Q: What does r2SCAN meta-GGA give for an O atom (bonded to 1 In and 3 Zn; 3.12 Å from the defect) at interstitial H (charge -1; as H on metal; nearest metals Zn at 1.6 Å, In at 2.1 Å, Ga at 2.3 Å, Ga at 2.9 Å and Ga at 3.0 Å) in InGaZnO4 (amorphous, quench rate = 270 K/ps) (remark: such values missed their lab check; a learned potential made the glass; usually not the lowest form at this charge)?
A: The quadrupole coupling C_Q of ¹⁷O is 2.46 MHz and the field-gradient asymmetry η is 0.61.